Simulation summary

According to HSE06, ordered Zr$_{1.5}$Ti$_{0.5}$PbO$_2$ (space group Amm2) has an atomic volume of 16.3 A^3/atom.
According to PET-OMAD-S (machine-learned potential), GaZn$_2$Zr$_2$Ge (space group P$\bar{6}$m2) has an atomic volume of 16.7 A^3/atom.
At the r2SCAN level, ordered MgS$_{0.5}$Se$_{0.5}$ (space group P$\bar{4}$m2) shows an atomic volume of 24.3 A^3/atom.
At the HSE06 level, Mg2CdN2 (space group I4/mmm) shows an atomic volume of 12.9 A^3/atom.
According to PBEsol, PtIrScMg (space group F$\bar{4}$3m) has an atomic volume of 15.8 A^3/atom.
According to optB88-vdW, ordered Ga$_{0.75}$Al$_{0.25}$P$_{0.5}$As$_{0.5}$ (space group P3m1) (+2.4% uniaxial strain along [1-100]) has an atomic volume of 22.4 A^3/atom.
According to rev-vdW-DF2, PdSrSb (space group P$\bar{6}$m2) (+1% uniaxial strain along [1-100]) has an atomic volume of 27.4 A^3/atom.
At the EAM (force field) level, Ni$_{10}$PtFe (space group C2/m) shows an atomic volume of 11.0 A^3/atom.
According to LDA, AuBa$_2$As (space group R3m) has an atomic volume of 34.9 A^3/atom.
According to PET-MAD-S 1.6 (machine-learned potential), Pb$_3$Sr$_2$BaSe$_5$S (space group P1) has an atomic volume of 30.7 A^3/atom.
At the r2SCAN level, InLi$_5$O$_4$ (space group C2/m) shows an atomic volume of 10.6 A^3/atom.
According to r2SCAN, RhCdF$_6$ (space group R$\bar{3}$) has an atomic volume of 13.7 A^3/atom.
At the PET-OMat-S (machine-learned potential) level, SnHfMg$_4$O$_8$ (space group F$\bar{4}$3m) shows an atomic volume of 11.7 A^3/atom.
According to PBEsol, Ni$_2$SrAs$_2$ (space group I4/mmm) (+1.5% biaxial strain in the (100) plane) has an atomic volume of 17.5 A^3/atom.
At the HSE06 level, Ga$_2$Te$_5$ (digallium pentatelluride) (space group I4/m) (+0.75% uniaxial strain along [100]) shows an atomic volume of 32.9 A^3/atom.
At the r2SCAN+rVV10 level, NbCrC$_2$ (space group Pmm2) shows an atomic volume of 9.9 A^3/atom.
According to LDA, HgSiF$_6$ (mercury(II) hexafluorosilicate) (space group R$\bar{3}$) has an atomic volume of 11.6 A^3/atom.
At the TM level, ordered Ga$_{0.2}$Al$_{0.8}$As$_{0.2}$Sb$_{0.8}$ (space group R3m) (-3% biaxial strain in the (0001) plane) (remark: doubtful: the cell isn't fully relaxed) shows an atomic volume of 26.6 A^3/atom.
According to SevenNet-l3i5 (machine-learned potential), CaHfO$_3$ (calcium hafnate) (space group R$\bar{3}$) has an atomic volume of 13.8 A^3/atom.
According to OFR2, IrPtCuAl (space group Pmmm) has an atomic volume of 13.3 A^3/atom.
According to PET-OMat-S (machine-learned potential), La2Zn2Al4SiGe (space group Amm2) has an atomic volume of 19.9 A^3/atom.
At the LDA level, MoHfSe2Te2 (space group P-6m2, no. 187) shows an atomic volume of 23.3 A^3/atom.
According to PET-OMAD-S (machine-learned potential), Al3GaP2As2 (space group Amm2) has an atomic volume of 21.6 A^3/atom.
At the PBE0 level, BaSrCdP2 (space group Cmc21) shows an atomic volume of 28.6 A^3/atom.